Formula & Space group & Case & Functional & Remark & Formation energy [eV per atom] \\
\hline
Ti2Cu3Ga & Cmmm & - & BEEF-vdW & - & -0.09 \\
Ga2SnTe & I-42d & - & LDA & doubtful: it includes the strain energy of another functional's geometry & -0.12 \\
MoAg & Pmma & - & TPSS & doubtful: it includes the strain energy of another functional's geometry & 0.51 \\
C10H8ClNO2S & P-1 & - & SevenNet-0+D3(BJ) (machine-learned potential) & - & -0.15 \\
LaAg2Pb2 & I4/mmm & - & HSE06 & doubtful: it includes the strain energy of another functional's geometry & -0.32 \\
HgZnTe2 & P3m1 & - & HSE06 & - & -0.42 \\
Sr4Sb2S & I4/mmm & - & PET-MAD-S 1.6 (machine-learned potential) & - & -1.52 \\
Ta2VFe3 & R-3m & - & r2SCAN & doubtful & -0.11 \\
PtPd2Tl & P4/mmm & - & LAK & - & -0.10 \\
TaNb2Si6 & I212121 & I212121-type order, 67% pairs of dissimilar atoms & LDA & doubtful: it includes the strain energy of another functional's geometry & -0.61 \\
Pb3SnSe2Te2 & P4/mmm & - & PET-OMAD-S (machine-learned potential) & - & -0.40 \\
Hg2SnGeAs3P & P1 & - & PBEsol & - & 0.02 \\
WRu4NiAl2 & R-3m & - & RPA@r2SCAN & - & -0.32 \\
TlAsP2S6 & P21 & - & LDA & doubtful: it includes the strain energy of another functional's geometry & -0.32 \\
FeCo4Ni4 & I4/mmm & - & PET-OMat-S (machine-learned potential) & - & -0.02 \\
Sc3RuGa2Zn3 & P-62m & - & PBEsol & - & -0.43 \\
BaSiOSe2 & P212121 & - & PBEsol & - & -1.87 \\
XeN2O4F2 & P-1 & - & LDA & doubtful: it includes the strain energy of another functional's geometry & -0.62 \\
Hf2C & Pnma & - & r2SCAN & - & -0.78 \\
TiCr2NbO8 & C222 & - & AM05 & doubtful: it includes the strain energy of another functional's geometry & -2.47 \\
CsKLaBiSe4 & P2/m & - & PBEsol & - & -1.26 \\
Na2ZnSiTe4 & I-4 & - & vdW-DF-C09 & doubtful: it includes the strain energy of another functional's geometry & -0.43 \\
Mn2CoSi & F-43m & - & LDA & doubtful: it includes the strain energy of another functional's geometry & -0.16 \\
RePt3O6 & Cmmm & - & SOGGA & - & -0.47 \\